DFT results

With PBEsol, we obtain for CdMnGe [P4/nmm] (on the lattice of CdMnSi) a density of states within about 0.4 eV of the Fermi energy of 0.455 states/eV per atom. Calculations on Fe2Mn [C2/m] with r²SCAN yield a density of states within about 0.4 eV of the Fermi energy of 0.865 states/eV per atom and a largest local magnetic moment (spin contribution) of 2.279 Bohr magnetons. Calculations on As2B7InP6 [P3m1] (under biaxial strain of +1.6% in the (0001) plane) with SCAN yield a density of states within about 0.4 eV of the Fermi energy of 0.110 states/eV per atom. With r²SCAN, we obtain for ZrIrCuAl [F-43m] a density of states within about 0.4 eV of the Fermi energy of 0.585 states/eV per atom. Calculations on La2Fe2SiGe3 [P1] with r2SCAN+rVV10 yield a density of states within about 0.4 eV of the Fermi energy of 0.537 states/eV per atom. With r²SCAN, we obtain for AcFeO4Sr [I4mm] (all spins aligned parallel) a density of states within about 0.4 eV of the Fermi energy of 0.239 states/eV per atom, a degree of spin polarisation around E_F of -65.98 % and a largest local magnetic moment (spin contribution) of 3.831 Bohr magnetons. Calculations on CoPd7Pt [Imm2] (ISPIN = 1) with PBEsol yield a density of states within about 0.4 eV of the Fermi energy of 1.909 states/eV per atom. With r²SCAN, we obtain for Al3CuLiNiZr3 [P-62c] (at a pressure of 12 GPa) a density of states within about 0.4 eV of the Fermi energy of 0.556 states/eV per atom. With PBEsol, we obtain for VAu2 [Cmcm] (-3% uniaxial strain along [100]) a density of states within about 0.4 eV of the Fermi energy of 0.927 states/eV per atom, a largest local magnetic moment (spin contribution) of 1.831 Bohr magnetons, an energy relative to the unstrained structure of 8.043 meV atom⁻¹ and a uniaxial tensile stress (negative in compression) of -6.907 GPa. With LDA, we obtain for Co8Ta3W [R3m] (ferromagnetically ordered) a density of states within about 0.4 eV of the Fermi energy of 1.493 states/eV per atom and a largest local magnetic moment (spin contribution) of 0.012 Bohr magnetons. Calculations on CuF6Sb [P3m1] with PBEsol yield a density of states within about 0.4 eV of the Fermi energy of 0.250 states/eV per atom, a degree of spin polarisation around E_F of -36.83 % and a largest local magnetic moment (spin contribution) of 0.658 Bohr magnetons. With BEEF-vdW, we obtain for Al2Co7Ru3 [P3m1] a density of states within about 0.4 eV of the Fermi energy of 1.115 states/eV per atom, a degree of spin polarisation around E_F of -22.10 % and a largest local magnetic moment (spin contribution) of 1.694 Bohr magnetons.